Calculated properties

cuprous chromite (Cmcm, orthorhombic), -3% strain applied along the [100] axis / r2SCAN meta-GGA / net magnetization: 0.0 μB per atom
Sb<sub>4</sub>Se<sub>3</sub> (R-3m, rhombohedral) / PET-OMat-S+D3(BJ) (machine-learned potential) / min. optical phonon freq. at Γ (imag. as negative): 30.50 cm⁻¹
CuRhHf<sub>4</sub> (P4/mmm, tetragonal), in the Hf<sub>4</sub>RhAu lattice / r2SCAN+SOC / D(E) averaged from about 0.2 eV below to about 0.2 eV above E<sub>F</sub>: 0.578 states/eV per atom
BaPbTe2 (R-3m) / r2SCAN meta-GGA / conduction-band effective mass: 0.24 m_e
Na<sub>2</sub>TeBr<sub>3</sub>Cl<sub>3</sub> (Cm, monoclinic) / r2SCAN meta-GGA / computed smallest valence-to-conduction band gap at the same k-point: 2.670 eV
Zn<sub>5</sub>MgTe<sub>6</sub> (P3m1, trigonal), biaxial ε<sub>∥</sub> = +1.6%, (10-10) plane / DFT (PBEsol) / atomic volume: 29 Å^3/atom
AlNi<sub>5</sub> (Cmmm, orthorhombic), -4.5% strain applied along the [001] axis / MS-B86bl / D(E) averaged from about 0.2 eV below to about 0.2 eV above E<sub>F</sub>: 0.737 states/eV per atom / spin polarisation of the electronic states near the Fermi level: -45.21 % / largest local spin magnetic moment μ<sub>spin</sub>: 0.465 Bohr magnetons
In5AlAs3Bi3 (P3m1), -1% uniaxial strain along [11-20] / PET-OMat-S+D3(BJ) (machine-learned potential) / strain energy E<sub>s</sub>: 0.498 meV per atom / uniaxial tensile stress (negative in compression): -0.478 GPa